Computed values

cubic Mo$_{6}$SnPt [Pm$\bar{3}$, cubic]; HSE (remark: doubtful: it includes the strain energy of another functional's geometry); energy of mixing ΔE$_{mix}$ (reference states: Mo$_{3}$Sn and Mo$_{3}$Pt, both in space group Pm$\bar{3}$n) -17.58 meV/atom